First-principles data

W3TaB4 in Amm2 (+3% biaxial strain in the (100) plane) was studied in r2SCAN meta-GGA, where its density of electronic states g(E) within roughly 0.2 eV on either side of the Fermi level equals 0.336 states/eV per atom, its E_strained − E_unstrained equals 34.97 meV per atom and its direction-averaged in-plane stress σ_ip (positive for tension) equals 16.80 GPa.
ScBN2 in P21/m was studied in DFT-LDA, where its density of electronic states g(E) within roughly 0.2 eV on either side of the Fermi level equals 0.360 states/eV per atom.
Within DFT (PBEsol), Co₂IrPt₃Rh₂ in Fmmm, no. 69 (on the lattice of IrRh2Co2Ni3) is found to have a density of electronic states g(E) within roughly 0.2 eV on either side of the Fermi level of 1.144 states/eV per atom, a spin polarization near E_F of -6.83 % and a largest single-site spin moment (m_max) of 1.367 μ_B.
Mo₅Pd in Cmmm, no. 65 (on the lattice of Nb5Pd) was studied in WC, where its density of electronic states g(E) within roughly 0.2 eV on either side of the Fermi level equals 1.057 states/eV per atom.
MnMo7 in P4/mmm was studied in DFT-LDA, where its density of electronic states g(E) within roughly 0.2 eV on either side of the Fermi level equals 0.907 states/eV per atom, its spin polarization near E_F equals 27.26 % and its largest single-site spin moment (m_max) equals 1.382 μ_B.
TiMoReS6 in Cm was studied in BEEF-vdW, where its density of electronic states g(E) within roughly 0.2 eV on either side of the Fermi level equals 0.195 states/eV per atom.
CaLaGa4 in F-43m was studied in mBEEF, where its density of electronic states g(E) within roughly 0.2 eV on either side of the Fermi level equals 0.534 states/eV per atom.
Co₂Fe₃Pd in P-3m1, no. 164 was studied in WC, where its density of electronic states g(E) within roughly 0.2 eV on either side of the Fermi level equals 1.113 states/eV per atom, its spin polarization near E_F equals -74.00 % and its largest single-site spin moment (m_max) equals 2.826 μ_B.
Hf₃Y₄ in I4/mmm, no. 139 was studied in optB88-vdW, where its density of electronic states g(E) within roughly 0.2 eV on either side of the Fermi level equals 1.553 states/eV per atom.
Sc2TiNbGe2 in P-4m2 (+3% biaxial strain in the (001) plane, other dimensions held) was studied in OFR2, where its density of electronic states g(E) within roughly 0.2 eV on either side of the Fermi level equals 0.705 states/eV per atom.
Within r²SCAN+rVV10, AuBaGeZn₂ in I4mm, no. 107 is found to have a density of electronic states g(E) within roughly 0.2 eV on either side of the Fermi level of 0.334 states/eV per atom.
AlGeHf in Cmcm, no. 63 was studied in SOGGA, where its density of electronic states g(E) within roughly 0.2 eV on either side of the Fermi level equals 0.430 states/eV per atom.
Within HSE12s, Fe3Pt2Ni in C2/m (at 9 GPa) is found to have a density of electronic states g(E) within roughly 0.2 eV on either side of the Fermi level of 0.349 states/eV per atom, a spin polarization near E_F of -39.43 % and a largest single-site spin moment (m_max) of 3.511 μ_B.
Ni₂Si₃Ti in R3m, no. 160 was studied in WC, where its density of electronic states g(E) within roughly 0.2 eV on either side of the Fermi level equals 0.278 states/eV per atom.
CrPtRuV in Pmmm, no. 47 was studied in DFT (PBEsol), where its density of electronic states g(E) within roughly 0.2 eV on either side of the Fermi level equals 0.970 states/eV per atom and its mean Fermi velocity ⟨v_F⟩ equals 4.057 10⁵ m/s.
Within HSE06 hybrid DFT, Cu₇Sn₃ in C2/m, no. 12 (+3% uniaxial strain along [001], other dimensions held) is found to have a density of electronic states g(E) within roughly 0.2 eV on either side of the Fermi level of 0.244 states/eV per atom.